Computed values

1. 3-hexyne adsorbed on amorphous Si3N4 with 4.3 NH2 and 4.3 NH per nm², coverage 0.86 per nm², intact: r2SCAN+rVV10 (remark: not checked against measurements; one small patch, and a learned potential made the glass; the surface is metastable, as it has a lower form; at best metastable, as a reacted form is lower in r2SCAN+rVV10) ΔE<sub>ads</sub> (negative means binding) -0.74 eV
2. NO adsorbed on Al-terminated theta-CuAl<sub>2</sub>(001): optB88-vdW//rev-vdW-DF2 (remark: the same calculation in rev-vdW-DF2 missed its lab check; some starts fell apart, so it may be short-lived) binding energy to the surface (negative if bound) -3.49 eV, formation energy taking NH<sub>3</sub>(g), H<sub>2</sub>O(g) and H<sub>2</sub>(g) as reference states 0.61 eV
3. BiPh3 adsorbed on α-cristobalite SiO2(101) with 4.9 single silanols per nm², coverage 0.61 per nm², intact: RPBE-D3//r2SCAN+rVV10 (remark: the same calculation in r2SCAN+rVV10 missed its lab check) ΔE<sub>ads</sub> (negative means binding) -1.04 eV
4. EtSH adsorbed on bare monoclinic ZrO2(-111), coverage 0.75 per nm², intact: r2SCAN+rVV10 (remark: not checked against measurements) ΔE<sub>ads</sub> (negative means binding) -1.10 eV
5. CO on a Ge(100)-(2×1) slab whose dimer atoms each carry one H, coverage 0.78 per nm², intact: ωB97M-V//r2SCAN+rVV10 (remark: not checked against measurements) ΔE<sub>ads</sub> (negative means binding) -0.20 eV
6. SiH<sub>2</sub>I<sub>2</sub> adsorbed on the hydroxylated anatase TiO<sub>2</sub> (001) surface (4.7 terminal OH nm⁻²), coverage 0.78 per nm², intact: HSE06-D3//r2SCAN+rVV10 (remark: not checked against measurements; the real surface's reconstruction is left out; at best metastable, as a reacted form is lower in r2SCAN+rVV10) ΔE<sub>ads</sub> (negative means binding) -0.84 eV
7. Si(OEt)4 adsorbed on TiN(111), with a full layer of O in the places of the next N, coverage 0.68 per nm², intact: vdW-DF2 (remark: not checked against measurements; an idealized termination; a bond of the surface opens) ΔE<sub>ads</sub> (negative means binding) -2.14 eV
8. ZrCl<sub>4</sub> at bare θ-TaN(0001) with Ta termination, coverage 1.12 per nm², intact: r2SCAN+rVV10 (remark: this method missed its lab check; partly dissociated, with a bond stretched by over 18%; the surface is metastable, as it has a lower form; at best metastable, as a reacted form is lower in r2SCAN+rVV10) ΔE<sub>ads</sub> (negative means binding) -4.14 eV
9. CH<sub>3</sub>NH<sub>2</sub> adsorbate on NbSi<sub>2</sub>(10-12), Si-terminated: RPBE//rev-vdW-DF2 (remark: the same calculation in rev-vdW-DF2 missed its lab check; the surface itself rearranges) binding energy to the surface (negative if bound) -0.42 eV, formation energy taking CH<sub>4</sub>(g), NH<sub>3</sub>(g) and H<sub>2</sub>(g) as reference states 0.74 eV
10. Sn(NMe2)4 adsorbed on bare InP(110), coverage 0.68 per nm², intact: ωB97M-V//r2SCAN+rVV10 (remark: the same calculation in r2SCAN+rVV10 missed its lab check; partly dissociated, with a bond stretched by over 18%; at best metastable, as a reacted form is lower in r2SCAN+rVV10) ΔE<sub>ads</sub> (negative means binding) -2.24 eV
11. ScCp3 adsorbed on bare Cu(111), coverage 1.14 per nm², intact: vdW-DF2 (remark: the same calculation in r2SCAN+rVV10 missed its lab check; partly dissociated, with a bond stretched by over 18%) ΔE<sub>ads</sub> (negative means binding) -0.72 eV
12. N<sub>2</sub>H<sub>4</sub> on a Si(100)-(2×1) slab whose dimer atoms each carry one Cl, coverage 0.85 per nm², intact: HSE06-D3//r2SCAN+rVV10 (remark: not checked against measurements) ΔE<sub>ads</sub> (negative means binding) -0.34 eV
13. CO<sub>2</sub>* on Si-terminated t-WSi<sub>2</sub>(112): optB88-vdW//rev-vdW-DF2 (remark: the same calculation in rev-vdW-DF2 missed its lab check) binding energy to the surface (negative if bound) -0.96 eV, formation energy taking H<sub>2</sub>O(g), CH<sub>4</sub>(g) and H<sub>2</sub>(g) as reference states 0.91 eV
14. AlMe2Cl adsorbed on hydroxylated MgO(111), with 13.1 bridging OH per nm², coverage 1.09 per nm², intact: RPBE-D3//r2SCAN+rVV10 (remark: not checked against measurements; counts from the monomer, though the vapour can be largely dimers) ΔE<sub>ads</sub> (negative means binding) -2.08 eV
15. GaCl<sub>3</sub> on fluorinated bixbyite In<sub>2</sub>O<sub>3</sub>(111) (10.1 F/nm²), coverage 0.56 per nm², intact: RPBE-D3//r2SCAN+rVV10 (remark: not checked against measurements; one of several forms of this termination; counts from the monomer, though the vapour can be largely dimers; a bond of the surface opens) ΔE<sub>ads</sub> (negative means binding) -1.49 eV
16. adsorbed SiCl<sub>2</sub> on NiSi(111) (mixed Ni/Si termination, Cl precoverage 3.5 nm⁻²), 1.16 nm² cell: RPBE//rev-vdW-DF2 (remark: the same calculation in rev-vdW-DF2 missed its lab check on clean surfaces) binding energy to the surface (negative if bound) -0.91 eV, weakening of adsorption relative to the clean surface (positive if weaker) 0.88 eV